Simulation summary

The reaction O-H* + MoF6 → O-MoF5* + HF at a full inhibitor layer of acetic acid (bound by AcOH + OH* → C2H3O2* + H2O; 3.4 per nm²) on amorphous SiO2 surface with an OH density of 4.1 nm⁻² (1.45 nm² cell) was studied in r²SCAN+rVV10 (remark: not checked against measurements; one patch of a glass that a learned potential made; the slab has a lower form), where its E_TS − E(separated reactants) equals 1.51 eV, its transition-state energy relative to the adsorbed state equals 2.04 eV, its adsorbed-product state energy with respect to the isolated reactants equals 1.01 eV and its reaction energy between isolated reactants and isolated products equals 0.88 eV.

Within optB88-vdW//r²SCAN+rVV10, the reaction HfCl4 → HfCl3* + Cl* at a full inhibitor layer of acetic acid (bound by AcOH → C2H3O2* + ½ H2; 7.6 per nm²), less one molecule per cell, on bare Ru(0001) (1.57 nm² cell) (remark: not checked against measurements; the inhibitors move aside, over an unknown barrier) is found to have an E_TS − E(separated reactants) of -0.20 eV, a transition-state energy relative to the adsorbed state of 0.88 eV, a transition-state energy difference between the inhibited and uninhibited surfaces (inhibited − uninhibited, each at its best site) of 2.04 eV and an adsorbed-product state energy with respect to the isolated reactants of -1.53 eV.

The reaction HfCp(NMe2)3 → C11H22HfN3* + H* (by C-H scission; HfCp(NMe2)3 = (cyclopentadienyl)tris(dimethylamido)hafnium) at a full inhibitor layer of aniline (bound by aniline → C6H6N* + ½ H2; 2.0 per nm²), less one molecule per cell, on bare tungsten(110) (1.48 nm² cell) was studied in rev-vdW-DF2//r²SCAN+rVV10 (remark: not checked against measurements; an unconfirmed saddle), where its E_TS − E(separated reactants) equals -1.22 eV, its transition-state energy relative to the adsorbed state equals 0.71 eV and its transition-state energy difference between the inhibited and uninhibited surfaces (inhibited − uninhibited, each at its best site) equals 1.45 eV.

Within HSE06-D3(BJ)//r²SCAN+rVV10, the reaction O-H* + MoO2Br2 → O-MoO2Br* + HBr at a full inhibitor layer of bis(dimethylamino)dimethylsilane (bound by SiMe2(NMe2)2 + H* → SiC4H12N* + C2H7N; 1.8 per nm²), less one molecule per cell, on amorphous Al2O3 surface with an OH density of 7.2 nm⁻² (1.11 nm² cell) (remark: not checked against measurements; one patch of a glass that a learned potential made; the slab has a lower form) is found to have an E_TS − E(separated reactants) of -1.02 eV, a transition-state energy relative to the adsorbed state of 0.72 eV, a transition-state energy difference between the inhibited and uninhibited surfaces (inhibited − uninhibited, each at its best site) of 0.14 eV, an adsorbed-product state energy with respect to the isolated reactants of -1.50 eV and a reaction energy between isolated reactants and isolated products of -1.05 eV.

Within ωB97M-V//r²SCAN+rVV10, the reaction N-[C3H7Cl2Si]* + Ru(EtCp)2 → N-Ru(EtCp)* + [C3H7Cl2Si]EtCp (Ru(EtCp)2 = bis(ethylcyclopentadienyl)ruthenium) at a full inhibitor layer of trichloro(propyl)silane (bound by Si(nPr)Cl3 + H* → SiC3H7Cl2* + HCl; 2.6 per nm²) on a-Si3N4 slab terminated by NH2 (4.3 nm⁻²) and NH (4.3 nm⁻²) (1.16 nm² cell) (remark: not checked against measurements; from a constrained structure, not a true saddle; its edge-sharing tetrahedra may be unusually reactive; one patch of a glass that a learned potential made; the slab has a lower form) is found to have an E_TS − E(separated reactants) of 5.40 eV and a transition-state energy relative to the adsorbed state of 6.42 eV.